{"formula": "N-modified Cu(110) (11.2 N nm⁻² added to the bare surface)", "case": "recoil ejection of N from the surface, N recoil perpendicular to and away from the surface, outermost site, 4 N–Cu surface bonds, cell area 0.72 nm², 0 K", "xc": "r2SCAN molecular dynamics", "remark": "not checked against measurements", "outward kinetic energy of the emitted nitrogen atom far from the surface, estimated for a recoil of 6.331 eV [eV]": 0.45, "outward kinetic energy of the emitted nitrogen atom far from the surface, estimated for a recoil of 8.034 eV [eV]": 2.32}